Calculated properties

Compound & System & Method & Remark & Core-level C 1s binding-energy shift (relative to C bonded to 2 C and Si in gaseous SiPh(OMe)3) [eV] & Initial-state part of the C 1s shift (relative to C bonded to 2 C and Si in gaseous SiPh(OMe)3) [eV] & Final-state (screening) part of the C 1s shift (relative to C bonded to 2 C and Si in gaseous SiPh(OMe)3) [eV] \\
\hline
amorphous SiO2 with 4.1 Si-CH3 groups/nm² & C atom (in a molecule with no bond to the surface; bonded to 2 C and Si) of intact adsorbed SiPh(OMe)3, 0.69 nm⁻² coverage & r2SCAN ΔSCF on r2SCAN+rVV10 geometries & not checked against measurements; one small patch, and a learned potential made the glass & -0.90 & -0.12 & -0.78 \\